| Formula | Symmetry | Case | observed | Functional | Remark | Result |
|---|---|---|---|---|---|---|
| W4Mo | C2/m | +2.4% biaxial strain in the (100) plane | - | LAK | - | DOS near E_F (about ±0.2 eV) 0.386 states/eV per atom |
| ordered Mg0.5Zn0.5Cu3 | P4/mmm, tetragonal | (110) in-plane biaxial strain of +0.8% | - | PBEsol | - | DOS near E_F (about ±0.2 eV) 0.296 states/eV per atom; strain energy E_s 0.935 meV/atom; half-trace of the in-plane stress tensor (compression negative) 1.794 GPa |
| SrAg2 | Fd-3m, cubic | cell parameters taken from NaAg2 | - | revPBE | - | DOS near E_F (about ±0.2 eV) 0.701 states/eV per atom |
| ThGeSe | I4/mmm, tetragonal | -1.2% axial strain in the [100] direction | - | r2SCAN | - | DOS near E_F (about ±0.2 eV) 0.147 states/eV per atom; strain energy E_s 1.519 meV/atom; tension-positive uniaxial stress -1.647 GPa |
| MoReTe4 | Cm, monoclinic | - | - | LDA | - | DOS near E_F (about ±0.2 eV) 0.410 states/eV per atom |
| Pb7Si | P3m1, trigonal | - | - | r2SCAN | - | DOS near E_F (about ±0.2 eV) 0.306 states/eV per atom |
| NiFe | Pm-3m, cubic | - | Fe0.5Ni0.5 (alloy, Fm-3m): ordered moment = 2.6 μB (for Fe, neutron diffraction and magnetometry) | WC | - | DOS near E_F (about ±0.2 eV) 1.586 states/eV per atom; Fermi velocity averaged over the Fermi surface 2.631 10⁵ m/s; spin polarization near the Fermi level -78.72 %; highest spin magnetic moment among all atomic sites 2.703 μB |
| Hf4AuCu | C2/m | -2% biaxial strain in the (001) plane | - | PBEsol+SOC | - | DOS near E_F (about ±0.2 eV) 0.502 states/eV per atom |
| TiTa3 | R-3m, rhombohedral | - | - | PW91 | - | DOS near E_F (about ±0.2 eV) 1.570 states/eV per atom; Fermi velocity averaged over the Fermi surface 3.980 10⁵ m/s |
| YMoSe3 | P3m1, trigonal | - | - | r2SCAN | - | DOS near E_F (about ±0.2 eV) 0.449 states/eV per atom; spin polarization near the Fermi level -27.05 %; highest spin magnetic moment among all atomic sites 1.732 μB |
| CsCl-type NiMn | - | -4.5% axial strain in the [111] direction | - | revPBE | - | DOS near E_F (about ±0.2 eV) 0.741 states/eV per atom; Fermi velocity averaged over the Fermi surface 3.522 10⁵ m/s; spin polarization near the Fermi level -57.36 %; highest spin magnetic moment among all atomic sites 3.548 μB; strain energy E_s 22.78 meV/atom; tension-positive uniaxial stress -13.20 GPa |
| Li2AuP | P63/mmc, hexagonal | (0001) in-plane biaxial strain of -1.2% | - | LDA | - | DOS near E_F (about ±0.2 eV) 0.081 states/eV per atom |
| ScZn2 | P6/mmm | at 3 GPa | - | AM05 | - | DOS near E_F (about ±0.2 eV) 0.700 states/eV per atom; Fermi velocity averaged over the Fermi surface 4.724 10⁵ m/s |
| Ga2B3N4Sb | R3m, rhombohedral | - | - | r2SCAN+rVV10 | doubtful | DOS near E_F (about ±0.2 eV) 0.073 states/eV per atom |
| ordered Zr0.25Ti0.75Si0.5Ge0.5 | Pmm2, orthorhombic | under 8 GPa | - | PBE | - | DOS near E_F (about ±0.2 eV) 0.558 states/eV per atom |
| Fe2PtNi5 | Pmmm, orthorhombic | - | - | MS2 | - | DOS near E_F (about ±0.2 eV) 0.613 states/eV per atom; spin polarization near the Fermi level -52.49 %; highest spin magnetic moment among all atomic sites 3.163 μB |
| hcp osmium | - | - | - | PBEsol | - | DOS near E_F (about ±0.2 eV) 0.592 states/eV per atom; Fermi velocity averaged over the Fermi surface 7.995 10⁵ m/s |
| CoNiSi4 | P4/mmm, tetragonal | - | - | MS2 | - | DOS near E_F (about ±0.2 eV) 0.181 states/eV per atom |
| HfCoGa5 | P4/mmm | -0.5% biaxial strain in the (001) plane | - | PBE | - | DOS near E_F (about ±0.2 eV) 0.374 states/eV per atom; strain energy E_s 0.542 meV/atom; half-trace of the in-plane stress tensor (compression negative) -0.969 GPa |
| C3Si5 | R3m, rhombohedral | - | - | WC | - | DOS near E_F (about ±0.2 eV) 0.198 states/eV per atom |
| GeScInTe4 | I-4m2, tetragonal | - | - | PBE | - | DOS near E_F (about ±0.2 eV) 0.423 states/eV per atom |
| CuNi | P-6m2 | - | - | LDA (VWN) | doubtful | DOS near E_F (about ±0.2 eV) 0.894 states/eV per atom; highest spin magnetic moment among all atomic sites 0.000 μB |
| C54-titanium disilicide | - | - | - | RPBE | - | DOS near E_F (about ±0.2 eV) 0.366 states/eV per atom |
| Ni4AuCuSn2 | R-3m | +3% biaxial strain in the (0001) plane | - | PBEsol | - | DOS near E_F (about ±0.2 eV) 0.540 states/eV per atom; strain energy E_s 22.02 meV/atom; half-trace of the in-plane stress tensor (compression negative) 8.453 GPa |